Calculated properties

Q: What does transition-state theory on optB88-vdW//r²SCAN+rVV10 give for the reaction Mo(PhEt)2 → Mo(PhEt)* + PhEt (Mo(PhEt)2 = bis(ethylbenzene)molybdenum) on TiN(111) with θ(O) = 1 at the next N sites and θ(H) = 1/3 on top of the O (lateral cell area 1.62 nm², under 10 Pa of gas) (remark: r2SCAN+rVV10 missed its lab check on sticking probabilities; from a constrained structure, not a true saddle; its electronic state is in doubt; with estimated vibrations)?
A: The log10 of the net turnover frequency in s⁻¹ at 150 °C, neglecting competing reactions is -20.7, the log10 of the net turnover frequency in s⁻¹ at 250 °C, neglecting competing reactions is -15.3, the log10 of the net turnover frequency in s⁻¹ at 350 °C, neglecting competing reactions is -13.0 and the log10 of the net turnover frequency in s⁻¹ at 450 °C, neglecting competing reactions is -11.3.

Task: estimate the transition-state theory on optB88-vdW//r²SCAN+rVV10 result for the reaction ZrCp(NMe2)3 → C11H22N3Zr* + H* (by C-H scission; ZrCp(NMe2)3 = (cyclopentadienyl)tris(dimethylamido)zirconium) at a full inhibitor layer of butanethiol (bound by BuSH → C4H9S* + ½ H2; 6.1 per nm²), less one molecule per cell, on clean W(110) surface (lateral cell area 1.48 nm², under 10 Pa of gas) (remark: not checked against measurements; from a constrained structure, not a true saddle; the final products' energy is unknown; the reference layer relaxed to a lower form; with estimated vibrations).
Answer: log10 of the net turnover frequency in s⁻¹ at 150 °C, neglecting competing reactions -57.8, log10 of the net turnover frequency in s⁻¹ at 250 °C, neglecting competing reactions -48.2 and log10 of the net turnover frequency in s⁻¹ at 350 °C, neglecting competing reactions -41.6

Task: estimate the transition-state theory on r²SCAN+rVV10 result for the reaction Ru(tmm)(CO)3 → Ru(CO)3* + tmm* (Ru(tmm)(CO)3 = tricarbonyl(trimethylenemethane)ruthenium) at a full inhibitor layer of 1,3-diisopropylimidazol-2-ylidene (bound by IiPr → IiPr*; 1.3 per nm²) on clean Cu(111) surface (lateral cell area 1.48 nm², under 10 Pa of gas) (remark: not checked against measurements; from a constrained structure, not a true saddle; the top may be a constrained point on the way into the layer; with estimated vibrations).
Answer: log10 of the net turnover frequency in s⁻¹ at 150 °C, neglecting competing reactions -10.8, log10 of the net turnover frequency in s⁻¹ at 250 °C, neglecting competing reactions -9.0 and log10 of the net turnover frequency in s⁻¹ at 350 °C, neglecting competing reactions -8.0

Task: estimate the transition-state theory on ωB97M-V//r²SCAN+rVV10 result for the reaction O-H* + GaMe3 → O-GaMe2* + CH4 (GaMe3 = trimethylgallium) at a full inhibitor layer of (dimethylamino)trimethylsilane (bound by SiMe3(NMe2) + H* → SiC3H9* + C2H7N; 2.8 per nm²) on a-SiO₂ slab with 4.1 surface OH per nm² (lateral cell area 1.45 nm², under 10 Pa of gas) (remark: not checked against measurements; one patch of a glass that a learned potential made; the slab has a lower form; with estimated vibrations).
Answer: log10 of the net turnover frequency in s⁻¹ at 150 °C, neglecting competing reactions -15.1, log10 of the net turnover frequency in s⁻¹ at 250 °C, neglecting competing reactions -12.8 and log10 of the net turnover frequency in s⁻¹ at 350 °C, neglecting competing reactions -11.2

Task: estimate the transition-state theory on r²SCAN+rVV10 result for the reaction C11H19O2* + H2 → Hthd + H* at a full inhibitor layer of 2,2,6,6-tetramethyl-3,5-heptanedione (enol) (bound by Hthd → C11H19O2* + ½ H2; 1.9 per nm²) on clean Ru(0001) surface (lateral cell area 1.57 nm², under 10 Pa of gas) (remark: this method missed its lab check on layers' densities and losses; a barrierless path may exist; the loss may only thin the layer).
Answer: log10 of the net turnover frequency in s⁻¹ at 150 °C, neglecting competing reactions -1.4, log10 of the net turnover frequency in s⁻¹ at 250 °C, neglecting competing reactions 1.2, log10 of the net turnover frequency in s⁻¹ at 350 °C, neglecting competing reactions 2.5 and log10 of the net turnover frequency in s⁻¹ at 450 °C, neglecting competing reactions 2.8

Task: estimate the transition-state theory on r²SCAN+rVV10 result for the reaction C4H10O3P* + H2 → BuPO3H2 + H* at a full inhibitor layer of butylphosphonic acid (bound by BuPO3H2 → PC4H10O3* + ½ H2; 5.9 per nm²) on clean Mo(110) surface (lateral cell area 1.54 nm², under 10 Pa of gas) (remark: this method missed its lab check on layers' densities and losses; a higher saddle may lie on the way; a lower path may exist; other bonds change too; the loss may only thin the layer).
Answer: log10 of the net turnover frequency in s⁻¹ at 150 °C, neglecting competing reactions -10.1, log10 of the net turnover frequency in s⁻¹ at 250 °C, neglecting competing reactions -7.6, log10 of the net turnover frequency in s⁻¹ at 350 °C, neglecting competing reactions -5.9 and log10 of the net turnover frequency in s⁻¹ at 450 °C, neglecting competing reactions -4.7

Task: estimate the transition-state theory on r²SCAN+rVV10 result for the reaction Mo(cht)(CO)2* + H2 → MoH(CO)2(cht·H)* on amorphous HfO₂ (6.7 OH·nm⁻²) following chemisorption of Mo(cht)(CO)₃ as Mo(cht)(CO)₂* + CO (lateral cell area 1.19 nm², under 10 Pa of gas) (remark: not checked against measurements; a barrierless path may exist; a lower path may exist; one patch of a glass that a learned potential made; the precursor's own reaction is doubtful; the product can fall back, so it assumes a further step that takes 1 s; the reference surface relaxed to a lower form; the saddle may be that of another motion; the surface rearranged as it relaxed).
Answer: log10 of the net turnover frequency in s⁻¹ at 150 °C, neglecting competing reactions -15.5, log10 of the net turnover frequency in s⁻¹ at 250 °C, neglecting competing reactions -14.3, log10 of the net turnover frequency in s⁻¹ at 350 °C, neglecting competing reactions -13.7 and log10 of the net turnover frequency in s⁻¹ at 450 °C, neglecting competing reactions -13.3